First-principles data

When orthorhombic K2TiSe3 (space group Cmc21, no. 36) is calculated with PBE, the computed smallest direct band-gap energy Eg,dir is 0.85 eV.